Computed values

formula  symmetry  method  D_calc [g cm⁻³]  decomposition energy ΔE_d (compound minus competing phases) [meV per atom]  crystal binding energy relative to isolated atoms [eV per atom]  density of states at the Fermi level [per eV per atom]
strontium palladium phosphide Sr₂Pd₃P₃  Immm  r2SCAN  6.37  -4  4.26  0.26